| crystal | symmetry | case | functional | calculated VBM–CBM gap [eV] | experiment |
|---|---|---|---|---|---|
| CdMg2ZnTe4 | Cm | - | HSE06@PBE | 2.2 | - |
| Ta2O5 (ditantalum pentoxide) | #65 | at 2.5 GPa | HSE06@PBE | 4.0 | Ta2O5 (orthorhombic) at ambient pressure: band gap 4.1 eV |
| AlB2N4Sc | #187 | - | LDA | 0.0 | - |
| GaIn3N6Sc2 | #8 | (100) plane strained biaxially by -3%, remaining dimensions unchanged | PBEsol | 1.6 | - |
| HfTiO4 (hafnium titanate) | #113 | (001) plane strained biaxially by +2.4%, remaining dimensions unchanged | PBEsol | 2.3 | HfTiO4 (orthorhombic, Pbcn): optical gap 3.42 eV (film, annealed, indirect allowed transition, XPS Hf:Ti 0.38:0.62, optical absorption) |
| GeNi4Si3 | #6 | biaxial ε∥ = -1%, (001) plane | PBEsol | 0.0 | - |
| KLiNb2O6 | #146 | biaxial ε∥ = -2%, (0001) plane | PBE | 4.1 | - |
| Ga6Al2TeSe7 | P3m1 | +1% biaxial strain in the (10-10) plane, other dimensions held | HSE06@PBE | 1.2 | - |
| Ag5Sn2Zr | #25 | (100) plane strained biaxially by +2%, remaining dimensions unchanged | PBEsol | 0.0 | - |
| CoB (cobalt monoboride) | #62 | at 20 GPa | PBE | 0.0 | CoB (Pnma) at ambient pressure: band gap 0 eV (a metal, no gap) |
| O4TiV | #119 | biaxial ε∥ = +0.75%, (001) plane | LDA | 0.0 | - |
| Cd2HgS2Se | #156 | - | WC | 0.0 | - |
| Nd2NiSi3 | P-6m2 | - | PBEsol | 0.0 | - |
| MnSe | R-3m | on the lattice of MnS | PBE | 0.0 | unstrained MnSe (NaCl type, Fm-3m): band gap 2.5 eV |
| Cd2O6SnTi | #146 | biaxial ε∥ = -0.8%, (0001) plane | PBE+rVV10L | 2.2 | - |
| MoSe8TaW2 | #25 | biaxial ε∥ = +1%, (010) plane | LDA | 0.0 | - |